Simulation summary

| Compound | System | Theory | Remark | Result |
|---|---|---|---|---|
| crystalline germanium (Fd-3m) with 2.0×10²⁰ cm⁻³ of tellurium impurities occupying 0.463% of the lattice sites | periodic array of neutral dopants, at the undoped r2SCAN lattice, no spin-orbit coupling, conduction band edge taken at L | DFT-r2SCAN | not checked against measurements; its carriers are neither clearly free nor bound | Γ-valley energy relative to the conduction band minimum in the undoped host -0.062 eV; change in Γ-valley energy upon doping, measured from the conduction band edge -0.007 eV; undoped-host conduction valley offset from the CBM at 0.81 along Γ→X 0.346 eV; doping-induced change in the Δ-valley energy (k = 0.81 ΓX) relative to the conduction band edge -0.003 eV |
| Ge (Fd-3m) with Te on 0.781% of the Ge sites (3.4×10²⁰ cm⁻³) | periodic array of neutral dopants, at the undoped r2SCAN lattice, no spin-orbit coupling, conduction band edge taken at L | HSE06 on r2SCAN geometries | not checked against measurements; dopant states pin the Fermi level, so the carrier count is an estimate | Γ-valley energy relative to the conduction band minimum in the undoped host -0.041 eV; change in Γ-valley energy upon doping, measured from the conduction band edge 0.027 eV; undoped-host conduction valley offset from the CBM at 0.81 along Γ→X 0.322 eV; doping-induced change in the Δ-valley energy (k = 0.81 ΓX) relative to the conduction band edge -0.051 eV |
| crystalline germanium (Fd-3m) with 8.1×10²⁰ cm⁻³ of bismuth impurities occupying 1.85% of the lattice sites | periodic array of neutral dopants, at the undoped r2SCAN lattice, no spin-orbit coupling, conduction band edge taken at L | TASK on r2SCAN geometries | not checked against measurements | Γ-valley energy relative to the conduction band minimum in the undoped host -0.077 eV; undoped-host conduction valley offset from the CBM at 0.81 along Γ→X 0.439 eV |
| crystalline germanium (Fd-3m) with 3.4×10²⁰ cm⁻³ of phosphorus impurities occupying 0.781% of the lattice sites | periodic array of neutral dopants, at the undoped r2SCAN lattice, no spin-orbit coupling, conduction band edge taken at L | HSE06 on r2SCAN geometries | not checked against measurements | Γ-valley energy relative to the conduction band minimum in the undoped host -0.041 eV; change in Γ-valley energy upon doping, measured from the conduction band edge -0.021 eV; undoped-host conduction valley offset from the CBM at 0.81 along Γ→X 0.322 eV; doping-induced change in the Δ-valley energy (k = 0.81 ΓX) relative to the conduction band edge 0.015 eV |
| Ge (Fd-3m) substitutionally doped with 1.4×10²¹ cm⁻³ P (3.12 at.%) | periodic array of neutral dopants, at the undoped r2SCAN lattice, no spin-orbit coupling, conduction band edge taken at L | HSE06 on r2SCAN geometries | not checked against measurements | Γ-valley energy relative to the conduction band minimum in the undoped host -0.047 eV; change in Γ-valley energy upon doping, measured from the conduction band edge -0.125 eV; undoped-host conduction valley offset from the CBM at 0.81 along Γ→X 0.323 eV; doping-induced change in the Δ-valley energy (k = 0.81 ΓX) relative to the conduction band edge 0.034 eV |